Computed values

CoFe (space group Pm3̄m, #221) by PET-OMat-S (machine-learned potential) → energy difference ΔE with respect to the I41/amd phase -102.5 meV atom⁻¹
hexagonal FeTe (space group P63/mmc), -1% uniaxial strain along [0001] by LDA (remark: doubtful) → energy relative to the unstrained structure 0.684 meV atom⁻¹, σ (uniaxial, tension positive) -1.560 GPa
SnGeSe₂, 2D form by LDA → CBM depth below vacuum 4.16 eV
NaGaSSe (space group P3m1, #156) by PET-OMat-S (machine-learned potential) (remark: doubtful: it includes the strain energy of another functional's geometry) → formation enthalpy -0.24 eV/atom